w-aluminum nitride, Va$_{\mathrm{Al}}$-Si$_{\mathrm{Al}}$, charge +1, spin 3/2, about C1 symmetry, nucleus: Al with 4 N at 1.87 to 1.89 Å, 1.88 Å from the atom with the most spin by r2SCAN on HSE06 geometries (remark: the ground state is unsure) → quadrupole coupling eQVzz/h of ²⁷Al -3.16 MHz, net spin on the atom (in its Voronoi cell) -0.002 electrons